DFT results

Calculations on an O atom (bonded to 1 In, 1 Ga and 2 Zn; to 1 In, 1 Ga and 1 Zn without the defect; 2.58 Å from the defect) at an O vacancy (charge 0; the missing O was bonded to 1 In, 1 Ga and 1 Zn; nearest metals Ga at 1.6 Å, In at 1.8 Å, Zn at 1.9 Å, Zn at 3.1 Å and Zn at 3.1 Å) in low-density amorphous InGaZnO4 (5.53 g/cm³) with LAK on r2SCAN geometries (remark: such values missed their lab check; a learned potential made the glass; includes a lasting rearrangement of the glass) yield a NQCC C_Q for ¹⁷O of 5.86 MHz.